Sr2CuGaO3S in P4/nmm, (100) surface, 5.8 Å film / DFT (r2SCAN) / ionisation energy: 3.02 eV
Au₄Cu in I4/mmm, tetragonal, (101) face, film 11.3 angstroms in thickness / SOGGA / work function φ: 5.00 eV
Mg₄AuZn₃ in R3̄m, rhombohedral / vdW-DF2 / density of states within about 0.4 eV of the Fermi energy: 0.340 states/eV per atom
MoPt in P4/mmm, tetragonal, (101) face, film 4.5 angstroms in thickness / DFT (LDA) (remark: doubtful) / density of states within about 0.2 eV of the Fermi energy: 1.216 states/eV per atom
Zr₂VCN₂ in P3m1, trigonal, Mo dopant on a vanadium site, substitution level 1/4 / DFT (PBEsol) / lattice parameter along the a axis: 3.168 angstrom / unit-cell parameter c: 7.587 angstrom / avg. dopant–NN distance (6 neighbors): 2.194 angstrom / ΔV_atom/V_atom: 0.990 %
Ti₄InSnC₂ in P6̄m2, hexagonal / r²SCAN+SOC / density of states within about 0.2 eV of the Fermi energy: 0.364 states/eV per atom
VCrIrSi in F4̄3m, cubic / PET-OMat-S (machine-learned potential) / B0: 249 GPa
ordered Zr₀.₄Ti₀.₆N in Immm, orthorhombic, neutral vacancy on the Ti sublattice (site 1 of 2), 50-atom simulation cell, with respect to the elemental phases / r²SCAN+SOC (remark: doubtful: it includes the strain energy of another functional's geometry) / E_form: 2.34 eV
Y₆N₅F in C2/m, monoclinic / DFT (r2SCAN) / ΔEf: -2.13 eV per atom
La₆Rh₁₀Pt₂Ga₃As₉ in C2, monoclinic, pair in the middle configuration / optB88-vdW / density of states within about 0.4 eV of the Fermi energy: 0.576 states/eV per atom
Ag₄Cu₅ in Cm, monoclinic, Co dopant on a Cu site (site 2 of 5), substitution level 1/20 / DFT (r2SCAN) / density of states within about 0.4 eV of the Fermi energy: 0.294 states/eV per atom / DOS spin polarization near EF: -4.10 % / net spin magnetization integrated over the cell: 1.991 μB / maximum local spin moment: 1.956 μB
Pd13Te3 in Fd-3m, Br substituting for Te (site 2 of 2), 1 in 6 / optB88-vdW (remark: doubtful: it includes the strain energy of another functional's geometry) / substitution energy: 1.28 eV
Pd₁₂CuSb₃ in P4/mmm, tetragonal, neutral Cu-on-Sb antisite (site 1 of 2), supercell size: 32 atoms / DFT (r2SCAN) / density of states within about 0.4 eV of the Fermi energy: 0.714 states/eV per atom
chromium disilicide in Fddd, orthorhombic, (010) face, film 9.5 angstroms in thickness / DFT (r2SCAN) / work function φ: 4.65 eV [expt.: CrSi2 (P6222): work function 3.9 eV (approximate mid-value of reported values)]
Ti₂Pt₃Zn in C2/m, monoclinic / DFT (PBEsol) / ΔEf: -0.85 eV per atom
Cs₄Sb₂O₅ in Cm, monoclinic, neutral vacancy on the Sb sublattice (site 2 of 2), supercell size: 44 atoms / DFT (PBEsol) / mean radial shift ⟨Δr⟩ of the defect's first neighbours (negative if inward): 0.321 angstrom / largest displacement of a host atom: 1.194 angstrom
MgCu3Zn2 in P63/mmc / WC / density of states within about 0.4 eV of the Fermi energy: 0.241 states/eV per atom
B1 zirconium carbide / vdW-DF3-opt1 / density of states within about 0.4 eV of the Fermi energy: 0.158 states/eV per atom
NbCuAl in I4mm, tetragonal, (100) face, film 8.6 angstroms in thickness / DFT (r2SCAN) / density of states within about 0.2 eV of the Fermi energy: 0.328 states/eV per atom
Ca₄PbTe₅ in I4/mmm, tetragonal, (001) face, film 15.8 angstroms in thickness / hybrid DFT (HSE06) / average nearest-neighbor distance ⟨dNN⟩: 3.165 angstrom / slab thickness d between the centres of the outermost atoms: 13.02 angstrom / minimum nearest-neighbour distance: 3.100 angstrom
Y3Te2S2 in C2/m, (001) surface, 14.4 Å film / HSEsol (remark: doubtful: it includes the strain energy of another functional's geometry) / surface energy σ: 0.41 J/m^2
NbTa2NiAl8 in Fmmm / SOGGA (remark: doubtful: it includes the strain energy of another functional's geometry) / ΔEf: -0.22 eV per atom
ZrRuFeSn in F4̄3m, cubic, (110) face, film 4.4 angstroms in thickness / BEEF-vdW / work function φ: 4.04 eV
Sc₃GaO₆ in Cmc2₁, orthorhombic, neutral vacancy on the Ga sublattice, 40-atom simulation cell, with respect to the elemental phases / DFT (LDA) (remark: doubtful: it includes the strain energy of another functional's geometry) / E_form: 8.90 eV
ThPt₂B₂C in I4/mmm, tetragonal, (100) face, film 5.7 angstroms in thickness / r²SCAN+SOC (remark: doubtful: it includes the strain energy of another functional's geometry) / surface energy σ: 2.16 J/m^2
BaCuPd₂O₄ in Ama2, orthorhombic / DFT (LDA) / density of states within about 0.4 eV of the Fermi energy: 0.506 states/eV per atom
Pd₂In in Pnma, orthorhombic, (001) face, film 16.5 angstroms in thickness / optPBE-vdW / work function φ: 4.60 eV
Zr₂TiN in Immm, orthorhombic / PET-OMAD-S (machine-learned potential) / ΔEf: -1.03 eV per atom
ordered Ge₂.₅Si₄.₅C in Cm, monoclinic / DFT (r2SCAN) / lattice parameter along the a axis: 6.479 angstrom / b-axis length: 3.742 angstrom / unit-cell parameter c: 24.60 angstrom
IrBiSe in P213, (001) surface, 9.4 Å film / HSE12s+SOC / electron affinity (EA): 4.41 eV
RbBaHgBi in F4̄3m, cubic, (110) face, film 11.9 angstroms in thickness / DFT (PBEsol) / electron affinity (EA): 2.01 eV
Ga₇HgP₄As₄ in P1, triclinic, two solute atoms near each other / PET-OMat-S (machine-learned potential) / pairwise interaction energy ΔE_int (positive = repulsive): -0.095 eV